GaO (Imm2)
functional: DFT-r2SCAN
computed smallest direct gap: 2.041 eV

Zr3TaC2N2 (R-3m), +3% biaxial strain in the (0001) plane
functional: rev-vdW-DF2
volume: 12.4 Å³/atom

MgCdSi2S6 (R3)
functional: DFT-PBEsol
formation energy: -0.74 eV/atom

ZnAu₂SiS₂Te₂ (C2, No. 5)
functional: PET-OMat-S (machine-learned potential)
remark: without LO-TO splitting
highest zone-center phonon frequency: 508 cm-1

AlCsSi (P-6m2, No. 187)
functional: GAM
elastic Debye temperature: 264.2 K

Ge₈SSe₆Te (Cmmm, No. 65)
functional: DFT-PBEsol
bulk modulus: 65 GPa

ordered Rb₀.₅K₀.₅O (C2/c, No. 15), +2.25% uniaxial strain along [001]
functional: DFT-PBEsol
lowest optical phonon at the zone centre (negative if imaginary): 65.34 cm⁻¹

ordered CaGa₁.₅Al₀.₅ (Cm, No. 8)
functional: MACE-MPA-0 (machine-learned potential)
formation energy: -0.49 eV/atom

ordered In₀.₅Al₀.₅Sb (P4/mmm, No. 123)
functional: optB88-vdW
formation energy: 0.13 eV/atom

VTa₅C₆ (P-3m1, No. 164)
functional: DFT-HSE06
computed band gap: 0.00 eV

BiTaNa₂O₆ (R3, No. 146)
functional: DFT-PBEsol
volume: 12.5 Å³/atom

Ga₃InTe₂S₂ (P3m1, No. 156), at 6 GPa
functional: r2SCAN+D3(BJ)
volume: 23.6 Å³/atom

NbCs₂RbO₄ (I-42m, No. 121)
functional: SevenNet-0 (machine-learned potential)
shear modulus (Hill average): 6.59 GPa
Young's modulus (Hill average): 18.08 GPa
elastic constant C11: 30.61 GPa
elastic constant C12: 17.68 GPa
elastic constant C13: 18.87 GPa
elastic constant C33: 39.80 GPa

Ru₄MoY₃ (P4/mmm, No. 123)
functional: DFT-r2SCAN
density of states within about 0.2 eV of the Fermi level: 0.557 states/eV per atom

Ru7Cu (Cmm2)
functional: HISS
density of states within about 0.2 eV of the Fermi level: 0.653 states/eV per atom

MgCaSe₂ (Cmcm, No. 63)
functional: DFT-r2SCAN
hole mass (harmonic mean over directions): 0.438 m_e

PdZrMg₂ (P4/mmm, No. 123)
functional: DFT-r2SCAN
remark: doubtful
mean Fermi velocity: 3.446 10⁵ m/s

PdSe₅ (P2/m, No. 10)
functional: DFT (LDA)
volume: 20.4 Å³/atom

As₃PSe₆ (Pm, No. 6)
functional: HSE06+D3(BJ)
formation energy: -0.06 eV/atom

Zr₂GeAsTe₂ (P-4m2, No. 115)
functional: vdW-DF3-opt1
formation energy: -0.89 eV/atom

InAlGa₂As₃Sb (Cm, No. 8), -1% biaxial strain in the (100) plane
functional: DFT-PBEsol
lowest optical phonon at the zone centre (negative if imaginary): 56.76 cm⁻¹

Pd₂Ti (I4/mmm, No. 139), -3% uniaxial strain along [001]
functional: LDA+SOC
density of states within about 0.2 eV of the Fermi level: 0.718 states/eV per atom
mean Fermi velocity: 3.097 10⁵ m/s

RhV₄ (C2/m, No. 12)
functional: DFT-HSE06
volume: 13.0 Å³/atom

CaSiF₆ (Fm-3m, No. 225)
functional: SevenNet-0 (machine-learned potential)
remark: without LO-TO splitting
highest zone-center phonon frequency: 682 cm-1